First-principles data

alpha-titanium monoxide was studied in LDA, where its D(E) averaged from about 0.2 eV below to about 0.2 eV above EF equals 0.408 states/eV per atom.

A two-dimensional crystal of NbSSe (R3m, No. 160) (2 layers) was studied in PBE (remark: doubtful), where its vacuum work function equals 5.6 eV.

A (100) slab of CsCNO (Pnma, No. 62) (11.7 Å film) was studied in vdW-DF-cx, where its E_vac − E_CBM equals 1.9 eV.

When NiO (R-3m) is measured, the ordered moment is 2 μB (rhombohedral, for Ni, neutron diffraction). Within PBE+U, NiO (nickel oxide) (R-3m, No. 166) is found to have a maximum local spin moment of 1.655 μB.

Within HSE06@PBE, a two-dimensional crystal of SnPtTeSSe2 is found to have a calculated bandgap energy of 1.6 eV.

GaAlNP (R3m) was studied in LDA (remark: doubtful: it includes the strain energy of another functional's geometry), where its ΔHf equals -0.6 eV atom⁻¹.

Within PET-MAD-S 1.6 (machine-learned potential), the (11-20) surface of Zr2Rh2BiSb (R3m) (6.8 Å film) is found to have a surface energy σ of 1.6 J m-2.

Within r2SCAN, a (110) slab of TiRu2Al (P4/mmm, No. 123) (10.7 Å film) is found to have a D(E) averaged from about 0.2 eV below to about 0.2 eV above EF of 0.607 states/eV per atom.

When HgS (phase not stated) is measured, the ionisation energy is 5.9 eV (photoelectric threshold). Within PBEsol, a (11-20) slab of wurtzite mercury sulfide (P63mc, No. 186) (4.2 Å film) is found to have an E_vac − E_VBM of 5.6 eV.

Within r2SCAN+D3(BJ), a (110) slab of TaNbC2 (P4/mmm, No. 123) (4.5 Å film) is found to have a surface energy σ of 2.2 J m-2.

A two-dimensional crystal of CdP2SnS6 (R-3, No. 148) (3 layers) was studied in LDA (remark: doubtful), where its E_vac − E_CBM equals 4.3 eV.

Ag2Na2OTe (Cmm2, No. 35) was studied in PBE, where its cell volume per atom equals 29 Å³/atom.

A Li substitutional on Zn in ZnCd3O4 (P-43m, No. 215) (1 in 4) was studied in PBE, where its a-axis lattice constant equals 4.990 Å, its average of the 4 shortest interatomic distances from the doping site equals 2.053 Å and its ΔV_atom/V_atom equals -0.536 %.

A two-dimensional crystal of ZrSeTe (P-3m1, No. 164) (1 layer) was studied in PBE+D3(BJ), where its mean nearest-neighbour distance equals 2.751 Å, its geometric thickness (center to center of the outermost atoms) equals 3.405 Å and its a-axis lattice constant equals 3.820 Å.

Within PBE, neutral Mo on the W site in NbWMoSi6 (I4mm, No. 107) (36-atom cell) is found to have a mean outward displacement of first-shell atoms from the defect site of -0.004 Å and a maximum atomic displacement in the host lattice of 0.005 Å.

The (010) surface of InGaAs2 (Cm) (8.3 Å film) was studied in PBE (remark: doubtful: it includes the strain energy of another functional's geometry), where its surface energy σ equals 0.5 J m-2.

Within GFN1-xTB (tight binding), a neutral Ge interstitial in Ge3Si (R3m, No. 160) (28-atom cell) is found to have a calculated largest energy gap near the Fermi level of 0.217 eV and a calculated occupied-unoccupied gap of 0.217 eV.

Sb substituting for Mo (next to 6 Te) in Mo2SSeTe2 (P3m1) (1 in 8) was studied in r2SCAN+rVV10, where its calculated occupied-unoccupied gap equals 0.000 eV.

Al2NP (Pmc21, No. 26) was studied in PBE, where its a-axis lattice constant equals 3.493 Å, its unit-cell edge length b equals 6.077 Å, its c-axis lattice parameter equals 5.651 Å, its theoretical density equals 2.739 g/cc, its mean nearest-neighbour distance equals 2.038 Å and its average distance between Al and its 2 nearest neighbours equals 1.958 Å.

A neutral H-site vacancy in CsKHCl (P4mm, No. 99) (32-atom cell, from the pure elements) was studied in PBEsol, where its defect formation energy equals 0.8 eV.

A (110) slab of CaCl2 (calcium chloride) (Fm-3m, No. 225) (7.0 Å film) was studied in rev-vdW-DF2, where its E_vac − E_VBM equals 6.1 eV.

Within PBEsol, a Rb substitutional on K (8-fold site) in K3TaO8 (I-42m, No. 121) (1 in 6) is found to have a substitution energy of 0.1 eV.

A two-dimensional crystal of ZrTe2 (zirconium ditelluride) (P-3m1, No. 164) (3 layers) was studied in LDA, where its D(E) averaged from about 0.2 eV below to about 0.2 eV above EF equals 0.332 states/eV per atom.

Mo2Ga5 (P4/mbm, No. 127) was studied in PBEsol (remark: doubtful: it includes the strain energy of another functional's geometry), where its ΔHf equals -0.1 eV atom⁻¹.

Within PBEsol, a (100) slab of Ga2InPAs2 (I-4m2, No. 119) (4.0 Å film) is found to have an E_vac − E_CBM of 3.9 eV.

Within PBEsol, the (010) surface of CoNiGeSi (Pmn21) (10.7 Å film) is found to have a calculated bandgap energy of 0.0 eV.

NbW3SeS3Te4 (Pm) was studied in PBE+D3(BJ) (remark: doubtful), where its D(E) averaged from about 0.4 eV below to about 0.4 eV above EF equals 0.302 states/eV per atom.

BaSr (Cmmm, No. 65) was studied in PBEsol, where its D(E) averaged from about 0.2 eV below to about 0.2 eV above EF equals 1.106 states/eV per atom and its mean carrier speed at the Fermi energy equals 3.284 10⁵ m/s.

Within LDA, a two-dimensional crystal of WReS3Te (P21/m, No. 11) (1 layer) is found to have a D(E) averaged from about 0.2 eV below to about 0.2 eV above EF of 0.443 states/eV per atom.

Sr2ZrSnO6 (P4/mbm, No. 127) was studied in HSE03, where its calculated smallest valence-to-conduction band gap at the same k-point equals 4.070 eV.

The (11-20) surface of Al2AsBi (R3m) (4.2 Å film) was studied in revPBE (remark: doubtful: it includes the strain energy of another functional's geometry), where its surface energy σ equals 0.3 J m-2.

Measurements on PdTe2 (P-3m1) find a formation enthalpy of -75.75 kJ/mol (298.15 K, solution calorimetry). 1T-palladium ditelluride was studied in WC (remark: doubtful: it includes the strain energy of another functional's geometry), where its ΔHf equals -0.3 eV atom⁻¹.